| Formula | Space group | Functional | Remark | Energy difference ΔE with respect to the I422 ordered configuration [meV atom⁻¹] |
|---|---|---|---|---|
| Al2 In1 Po4 Tl1 | P4/nbm, no. 125 | DFT (r2SCAN) | - | 0.240 |
| B4 C4 Ca1 Sr1 | P4/mcc, no. 124 | DFT (LDA) | doubtful: it includes the strain energy of another functional's geometry | -1.414 |
| rubidium potassium phosphide (RbKP6) | P4/mcc, no. 124 | B3LYP | doubtful: it includes the strain energy of another functional's geometry | -1.286 |